{"formula": "aqueous [Cd(C2H3O2)2(H2O)3]", "case": "distorted octahedral, singlet, ligand bound by 3 carboxyl O; ligand, in any protonation state: acetate", "xc": "ωB97M-V/SMD//B3LYP-D4 with no outer waters", "ε_HOMO [eV]": -10.089, "LUMO energy (may be a diffuse state) [eV]": 0.573, "Gibbs energy of solvation in a continuum solvent [kJ/mol]": -118.1, "molecular electric dipole moment [D]": 6.45}
{"formula": "aqueous [Bi(C2H4NO2)(OH)(H2O)3]⁺", "case": "pentagonal pyramidal, singlet, ligand bound by 1 amine N and 1 carboxyl O; ligand, in any protonation state: glycinate", "xc": "ωB97M-V/SMD//B3LYP-D4 with no outer waters", "ε_HOMO [eV]": -10.269, "LUMO energy (may be a diffuse state) [eV]": 0.623, "Gibbs energy of solvation in a continuum solvent [kJ/mol]": -423.4, "dipole moment about the center of mass [D]": 17.70}
{"formula": "aqueous-phase [WO2(C3H4O3)(OH)(H2O)]−", "case": "distorted octahedral, singlet, ligand bound by 1 alcohol O and 1 carboxyl O; ligand, in any protonation state: L-lactate", "xc": "ωB97M-V/SMD//B3LYP-D4 with no outer waters", "ε_HOMO [eV]": -9.836, "LUMO energy (may be a diffuse state) [eV]": 0.861, "Gibbs energy of solvation in a continuum solvent [kJ/mol]": -323.3, "dipole moment about the center of mass [D]": 8.86}
{"formula": "aqueous-phase [VF3(OH)(H2O)2]−", "case": "distorted-octahedral coordination, triplet spin state", "xc": "ωB97M-V/SMD//B3LYP-D4 with no outer waters", "ε_HOMO [eV]": -8.208, "LUMO energy (may be a diffuse state) [eV]": 0.710, "Gibbs energy of solvation in a continuum solvent [kJ/mol]": -390.2, "dipole moment about the center of mass [D]": 14.59}
{"formula": "[Sn(SO4)2]2− in water", "case": "distorted pyramidal, with the ion at the apex, singlet, ligand bound by 4 sulfuryl O; ligand, in any protonation state: sulfate", "xc": "ωB97M-V/SMD//B3LYP-D4 with no outer waters", "ε_HOMO [eV]": -9.817, "LUMO energy (may be a diffuse state) [eV]": 0.685, "Gibbs energy of solvation in a continuum solvent [kJ/mol]": -814.7, "dipole moment about the center of mass [D]": 14.97}
{"formula": "aqueous [Hg(C2H3O2)2(H2O)2]", "case": "distorted seesaw, singlet, ligand bound by 2 carboxyl O; ligand, in any protonation state: acetate", "xc": "ωB97M-V/SMD//B3LYP-D4 with no outer waters", "ε_HOMO [eV]": -10.346, "LUMO energy (may be a diffuse state) [eV]": 0.258, "Gibbs energy of solvation in a continuum solvent [kJ/mol]": -90.3, "molecular electric dipole moment [D]": 4.77}
{"formula": "aqueous [La(C2O4)(OH)(H2O)5]", "case": "distorted dodecahedral, singlet, ligand bound by 2 carboxyl O; ligand, in any protonation state: oxalate", "xc": "ωB97M-V/SMD//B3LYP-D4 with no outer waters", "ε_HOMO [eV]": -9.544, "LUMO energy (may be a diffuse state) [eV]": 0.397, "Gibbs energy of solvation in a continuum solvent [kJ/mol]": -472.5, "molecular electric dipole moment [D]": 36.28}
{"formula": "aqueous [Zn(NO3)3(H2O)3]⁻", "case": "octahedral, singlet, ligand bound by 3 O; ligand, in any protonation state: nitrate", "xc": "ωB97M-V/SMD//B3LYP-D4 with no outer waters", "ε_HOMO [eV]": -10.305, "LUMO energy (may be a diffuse state) [eV]": 0.597, "Gibbs energy of solvation in a continuum solvent [kJ/mol]": -241.6, "dipole moment about the center of mass [D]": 11.33}
{"formula": "aqueous-phase [Ta(C3H4O3)(OH)4]−", "case": "distorted octahedral, singlet, ligand bound by 1 alcohol O and 1 carboxyl O; ligand, in any protonation state: L-lactate", "xc": "ωB97M-V/SMD//B3LYP-D4 with no outer waters", "ε_HOMO [eV]": -9.790, "LUMO energy (may be a diffuse state) [eV]": 0.849, "Gibbs energy of solvation in a continuum solvent [kJ/mol]": -286.5, "dipole moment about the center of mass [D]": 6.97}
{"formula": "[Pt(C3H4N2)(OH)4(H2O)] in water", "case": "octahedral, singlet, ligand bound by 1 ring N, protonated at ring N; ligand, in any protonation state: imidazole", "xc": "ωB97M-V/SMD//B3LYP-D4 with no outer waters", "ε_HOMO [eV]": -9.385, "LUMO energy (may be a diffuse state) [eV]": 0.474, "Gibbs energy of solvation in a continuum solvent [kJ/mol]": -163.3, "molecular electric dipole moment [D]": 12.74}
{"formula": "[Ce(C3H3O4)(H2O)7]³⁺ dissolved in water", "case": "tricapped trigonal prismatic, singlet, ligand bound by 2 carboxyl O, protonated at carboxyl O; ligand, in any protonation state: malonate", "xc": "ωB97M-V/SMD//B3LYP-D4 with no outer waters", "ε_HOMO [eV]": -10.926, "LUMO energy (may be a diffuse state) [eV]": -3.073, "Gibbs energy of solvation in a continuum solvent [kJ/mol]": -1864.7, "dipole moment about the center of mass [D]": 23.11}
{"formula": "aqueous-phase [Sn(C2H3O2)(OH)4(H2O)]−", "case": "octahedral, singlet, ligand bound by 1 carboxyl O; ligand, in any protonation state: acetate", "xc": "ωB97M-V/SMD//B3LYP-D4 with no outer waters", "ε_HOMO [eV]": -10.424, "LUMO energy (may be a diffuse state) [eV]": 0.467, "Gibbs energy of solvation in a continuum solvent [kJ/mol]": -301.6, "dipole moment about the center of mass [D]": 1.07}